We ran HSE06 on Al4 Co1 Ni1 W2 (P4/mmm) and found that its theoretical band gap E<sub>g</sub> is 0.00 eV.
We ran PBEsol on CsTmS2 (R-3m) (-1% biaxial strain in the (0001) plane) and found that its theoretical band gap E<sub>g</sub> is 0.00 eV.
We ran r2SCAN on Ge2 Hf3 Ni3 Si1 (P-62m) (+1.2% biaxial strain in the (10-10) plane) and found that its theoretical band gap E<sub>g</sub> is 0.00 eV.
We ran HSE06 on Hf1 Nb1 Se3 Te1 (P3m1) and found that its theoretical band gap E<sub>g</sub> is 0.00 eV.